When a surface Mg atom (bonded to 5 O; 2.2 Å below the adsorbate-free surface's top heavy atom) beside intact adsorbed ZrCp(NMe2)3 on bare (100) face of MgO (coverage 0.71 per nm²) is calculated with PBEsol ΔSCF on r2SCAN+rVV10 geometries (remark: its lab check passed, but had no case like this; a bond of the surface opens), the core-level Mg 2p3/2 binding-energy shift (relative to the substrate's own line) is 0.26 eV.
We ran optB88-vdW//rev-vdW-DF2 on the dissociation of SiI3OC(CH3)(CHC(CH3)(O))* into acac* and SiI3* on Si-terminated NiSi2(111) (acac: acetylacetonate) (remark: the same calculation in rev-vdW-DF2 missed its lab check; only an estimate, as no saddle converged) and found that its energy of the transition state relative to the gas-phase reactant is -1.48 eV.
We ran B2GP-PLYP-D3(BJ)//ωB97X-D3(BJ) on O⁻ formation from gaseous VO(NH2) by electron-induced ion-pair dissociation, leaving V(NH2)⁺ (remark: not checked against measurements) and found that its thermochemical threshold energy at 0 K is 11.58 eV.
When an O atom (in C3H9O3Si; bonded to C and Si; accepting an H bond from O) of the adsorbed product of the step O-H* + SiPh(OMe)3 → O-Si(OMe)3* + C6H6 on amorphous SiO2 with 4.1 OH per nm² (coverage 0.69 per nm²) is calculated with r2SCAN on r2SCAN+rVV10 geometries (remark: one small patch, and a learned potential made the glass; the surface is metastable, as it has a lower form; the product may have lower forms), the Bader charge of O (ground state) is -1.38 e, the Bader charge of O (with the core hole, counting its charge) is -0.78 e and the adsorbate's gain of Bader electrons with the core hole (which overstates the charge transfer) is 0.10.